CaSn2S4 (Ama2), Sn-site Bi (4-fold site), 6.25% Bi by DFT-r2SCAN → a 9.483 Å, b 10.03 Å, length of lattice vector c 7.688 Å, mean dopant-site bond length (CN = 4) 2.685 Å, lattice volume change on a per-atom basis 2.656 %